First-principles data

| compound | functional | remark | result |
|---|---|---|---|
| LaAlO<sub>3</sub>(110) [Pm-3m] with a Ti<sub>2</sub>AlC(0001) [P6<sub>3</sub>/mmc] overlayer | r2SCAN+rVV10 | this method failed a lab check: work of separation | work of separation 2.66 J/m² |
| R-3m NaScO2(10-14) on C2/c Y2SiO5(10-1) | r2SCAN+rVV10 | - | work of separation 0.98 J/m²; shortest distance across 2.18 Å; interface dipole -1.40 eV |
| SrMg<sub>2</sub>Bi<sub>2</sub>(10-11) [P-3m1] with a Si<sub>3</sub>N<sub>4</sub>(10-10) [P31c] overlayer | r2SCAN+rVV10 | - | work of separation 1.81 J/m²; shortest distance across 2.05 Å; interface dipole 0.43 eV |
| I4/mmm Ca4P2O(001) on Pnma SrIn2O4(001) | r2SCAN+rVV10 | - | work of separation 1.17 J/m²; shortest distance across 2.26 Å; interface dipole 0.23 eV |